{"formula": "a-InGaZnO4 (low density, 5.24 g/cc)", "case": "O atom (bonded to 1 In, 1 Ga and 1 Zn; to 1 In and 2 Ga without the defect; 1.82 Å from the defect) at an O vacancy (charge +2; the missing O was bonded to 1 Ga and 2 Zn; nearest metals Zn at 1.9 Å, Zn at 2.0 Å, Ga at 2.2 Å, Zn at 3.3 Å and Ga at 3.5 Å)", "xc": "LAK on r2SCAN geometries", "remark": "such values missed their lab check; a learned potential made the glass", "electric quadrupole coupling constant C_Q of the O-17 nucleus [MHz]": 3.93}